DFT results

According to DFT-HSE06, Ra₃SnSe₃S in Cmc2₁, No. 36 has a calculated band gap of 2.65 eV.

At the GW (G₀W₀@r2SCAN) level, LiIO2F2 in Cmcm (start: r²SCAN) shows a calculated band gap of 6.99 eV.

At the DFT-r2SCAN level, Ti₂NbGeC₂ in P6₃/mmc, No. 194 shows a calculated band gap of 0.00 eV.

At the DFT-PBEsol level, Zr₃Sb in I4̄, No. 82 shows a calculated band gap of 0.00 eV.